First-principles data

AlGaS3 (#161), neutral vacancy on the sulfur sublattice, supercell size: 40 atoms, reference: pure elements by DFT-LDA (remark: doubtful: it includes the strain energy of another functional's geometry) → formation energy 2.90 eV
AsSSbTe2, neutral sulfur on the arsenic site in a sheet, +1.5% in-plane biaxial strain, 35-atom supercell, referenced to the pure elements by PBE+D3(BJ) (remark: doubtful: it includes the strain energy of another functional's geometry) → formation energy 1.02 eV
InAl2N3 (Cmc21), neutral N vacancy (next to 3 Al and 1 In), 24-atom cell, from the pure elements by PBE+D4 (remark: doubtful: it includes the strain energy of another functional's geometry) → formation energy 4.69 eV
3C-carborundum (#216), neutral silicon on the carbon site, supercell of 54 atoms, under silicon-rich conditions by SevenNet-0 (machine-learned potential) → formation energy 3.39 eV
HfN2V (#187), neutral hafnium self-interstitial, supercell size: 32 atoms, reference: pure elements by r2SCAN meta-GGA → formation energy 5.17 eV
ordered HfS1.5Se0.5, neutral vacancy on the hafnium sublattice (next to 5 S and 1 Se) in a sheet, supercell size: 36 atoms, reference: pure elements by r2SCAN meta-GGA → formation energy 7.48 eV
S2Se2SnTi (#156), neutral vacancy on the selenium sublattice (next to 3 Ti), supercell size: 24 atoms, reference: pure elements by SevenNet-l3i5 (machine-learned potential) (remark: doubtful: it includes the strain energy of another functional's geometry) → formation energy 1.59 eV
ZnSe (I-4m2), neutral Se vacancy, under -1% of biaxial strain in the (001) plane, 32-atom cell, Se-rich by PW91 (remark: doubtful: it includes the strain energy of another functional's geometry) → formation energy 3.42 eV
InGa5P6 (P3m1), neutral In-on-P antisite (site 5 of 6), 36-atom cell, from the pure elements by GGA-PBE → formation energy 2.93 eV
ordered Hf0.5Zr0.5Se2, neutral vacancy on the hafnium sublattice in a sheet, supercell size: 36 atoms, reference: pure elements by GGA-PBEsol → formation energy 7.32 eV
post-perovskite calcium iridate, neutral interstitial boron, supercell size: 30 atoms, reference: pure elements by GGA-PBEsol → formation energy -0.77 eV
cesium manganese triiodide (#194), neutral vacancy on the iodine sublattice, supercell size: 30 atoms, reference: pure elements by GGA-PBE → formation energy 2.33 eV